Calculations on InCu5Sn2 [Pmm2, #25] with HSE12s yield an average DOS within approximately ±0.2 eV of the Fermi level of 0.226 states/eV per atom.
Calculations on W3SiC [Cmcm, #63] with HSE06 yield an average DOS within approximately ±0.2 eV of the Fermi level of 0.514 states/eV per atom.
With r²SCAN, we obtain for MoP2 [Cmc2_1, #36] (+1.6% biaxial strain in the (001) plane) an average DOS within approximately ±0.2 eV of the Fermi level of 0.174 states/eV per atom, a total energy per atom referenced to zero strain of 8.822 meV/atom and a direction-averaged in-plane stress σ_ip (positive for tension) of 5.805 GPa.
With r²SCAN, we obtain for WMo2Pt2 [I4mm] an average DOS within approximately ±0.2 eV of the Fermi level of 0.530 states/eV per atom.
With PBEsol, we obtain for MnAl [Pm-3m, #221] (+2.4% biaxial strain in the (001) plane) an average DOS within approximately ±0.2 eV of the Fermi level of 0.936 states/eV per atom, an average Fermi velocity of 2.800 10⁵ m/s, a spin polarization around the Fermi energy of -78.59 %, a maximum local spin moment of 1.842 μB, a total energy per atom referenced to zero strain of 1.240 meV/atom and a direction-averaged in-plane stress σ_ip (positive for tension) of 2.281 GPa. Experiment gives unstrained MnAl (τ, P4/mmm) an ordered moment of 1.94 μB (for Mn).
With rev-vdW-DF2, we obtain for Ti [Pm-3n, #223] an average DOS within approximately ±0.2 eV of the Fermi level of 2.489 states/eV per atom, a spin polarization around the Fermi energy of -12.21 % and a maximum local spin moment of 0.262 μB.
Calculations on Hf2V3Rh [R-3m, #166] with LDA yield an average DOS within approximately ±0.2 eV of the Fermi level of 0.729 states/eV per atom.
With LDA, we obtain for TiSi [Cmmm, #65] an average DOS within approximately ±0.2 eV of the Fermi level of 0.522 states/eV per atom and an average Fermi velocity of 4.474 10⁵ m/s.
With BLYP, we obtain for NbB2 [P6/mmm, #191] (on the lattice of WB2) an average DOS within approximately ±0.2 eV of the Fermi level of 0.344 states/eV per atom and an average Fermi velocity of 8.452 10⁵ m/s.
Calculations on Au2InBi [P4/mmm, #123] (-1.5% uniaxial strain along [100]) with HSE06 (remark: doubtful: the k-mesh, or the interpolation on it, may be too coarse) yield an average DOS within approximately ±0.2 eV of the Fermi level of 0.431 states/eV per atom, an average Fermi velocity of 9.400 10⁵ m/s, a total energy per atom referenced to zero strain of -1.310 meV/atom and a tension-positive uniaxial stress of 0.890 GPa.
With AM05, we obtain for TcCuF6 [R-3, #148] (-0.75% biaxial strain in the (0001) plane) (remark: doubtful: the average over energy may be far from the value at the Fermi level itself, and can even change the other way) an average DOS within approximately ±0.2 eV of the Fermi level of 1.486 states/eV per atom.
Calculations on TiPt3Ag2 [Cmmm, #65] with r²SCAN yield an average DOS within approximately ±0.2 eV of the Fermi level of 0.414 states/eV per atom.
Calculations on LaAgPb [P63mc] with LDA yield an average DOS within approximately ±0.2 eV of the Fermi level of 0.206 states/eV per atom.
With HSEsol, we obtain for NbC2 [P6/mmm] an average DOS within approximately ±0.2 eV of the Fermi level of 0.378 states/eV per atom and an average Fermi velocity of 9.734 10⁵ m/s.
With optB86b-vdW, we obtain for LuZr4TiGe4 [P4/m] an average DOS within approximately ±0.2 eV of the Fermi level of 0.958 states/eV per atom.
With PBEsol, we obtain for NiAgCu2 [P2/m, #10] an average DOS within approximately ±0.2 eV of the Fermi level of 0.513 states/eV per atom, an average Fermi velocity of 5.076 10⁵ m/s, a Hill-averaged shear modulus G_H of 54.85 GPa, a Hill-averaged Young's modulus of 148.0 GPa, a Poisson's ratio (Voigt–Reuss–Hill average) of 0.349 and a polycrystalline longitudinal elastic wave velocity v_l of 4.916 km/s.
With PBEsol, we obtain for EuNiSn3 [I4mm] an average DOS within approximately ±0.2 eV of the Fermi level of 0.585 states/eV per atom, a spin polarization around the Fermi energy of 42.24 % and a maximum local spin moment of 6.566 μB.
With v2-sregTM, we obtain for HfTiRhAg3 [P4mm, #99] an average DOS within approximately ±0.2 eV of the Fermi level of 0.498 states/eV per atom, a spin polarization around the Fermi energy of 15.29 % and a maximum local spin moment of 0.457 μB.
Calculations on Ru2B3 [P6_3/mmc, #194] (at 15 GPa) with vdW-DF-cx yield an average DOS within approximately ±0.2 eV of the Fermi level of 0.193 states/eV per atom.
Calculations on MnCu5As [P4/mmm, #123] (at 5 GPa) with SCAN+rVV10 yield an average DOS within approximately ±0.2 eV of the Fermi level of 0.426 states/eV per atom, a spin polarization around the Fermi energy of -16.26 % and a maximum local spin moment of 4.047 μB.
Calculations on ordered ZnSnSe1.5Te0.5 [P4mm, #99] with PBEsol yield an average DOS within approximately ±0.2 eV of the Fermi level of 0.192 states/eV per atom.
With r²SCAN, we obtain for Hf2PdN [Cmcm, #63] (+3% uniaxial strain along [100], other dimensions held) an average DOS within approximately ±0.2 eV of the Fermi level of 0.586 states/eV per atom, a total energy per atom referenced to zero strain of 12.08 meV/atom and a tension-positive uniaxial stress of 8.634 GPa.
Calculations on HgGeBi2 [I-42d, #122] (-0.8% uniaxial strain along [110]) with PBEsol yield an average DOS within approximately ±0.2 eV of the Fermi level of 0.187 states/eV per atom, a total energy per atom referenced to zero strain of 0.322 meV/atom and a tension-positive uniaxial stress of -0.315 GPa.
Calculations on A15 Zr3Au [Pm-3n, #223] with PBEsol yield an average DOS within approximately ±0.2 eV of the Fermi level of 1.073 states/eV per atom.
With LDA, we obtain for Ge3TeSSe4 [P3m1, #156] an average DOS within approximately ±0.2 eV of the Fermi level of 0.420 states/eV per atom.
With WC, we obtain for Ni3Cu5 [P4mm, #99] an average DOS within approximately ±0.2 eV of the Fermi level of 0.917 states/eV per atom.
With PBEsol, we obtain for FePd2Se2 [Ibam, #72] (-2.4% uniaxial strain along [010]) an average DOS within approximately ±0.2 eV of the Fermi level of 0.513 states/eV per atom, a maximum local spin moment of 0.000 μB, a total energy per atom referenced to zero strain of 4.597 meV/atom and a tension-positive uniaxial stress of -4.269 GPa.
Calculations on ZrTaNb6 [Amm2, #38] (+3.6% shear strain between [001] and [010]) with HISS yield an average DOS within approximately ±0.2 eV of the Fermi level of 0.977 states/eV per atom, a total energy per atom referenced to zero strain of 2.534 meV/atom and a tangential stress of 1.425 GPa.
With PBEsol, we obtain for HfMnCoSn [F-43m, #216] (on the lattice of TiMnCoSn) an average DOS within approximately ±0.2 eV of the Fermi level of 0.228 states/eV per atom, an average Fermi velocity of 1.706 10⁵ m/s, a Hill-averaged shear modulus G_H of 133.8 GPa, a Hill-averaged Young's modulus of 344.3 GPa, an elastic constant C11 of 439.4 GPa and an elastic constant C12 of 183.9 GPa.
With PBEsol, we obtain for TiP-type HfAs [P63/mmc] (+2% biaxial strain in the (0001) plane) an average DOS within approximately ±0.2 eV of the Fermi level of 0.304 states/eV per atom, a total energy per atom referenced to zero strain of 8.206 meV/atom and a direction-averaged in-plane stress σ_ip (positive for tension) of 3.384 GPa.
With r2SCAN+SOC, we obtain for Pt2Ni3Al5 [C2/m, #12] (+3% biaxial strain in the (001) plane, other dimensions held) an average DOS within approximately ±0.2 eV of the Fermi level of 0.396 states/eV per atom.
Calculations on Sc2Au2Zn3 [C2/m, #12] (-2.4% biaxial strain in the (100) plane) with GAM yield an average DOS within approximately ±0.2 eV of the Fermi level of 0.614 states/eV per atom.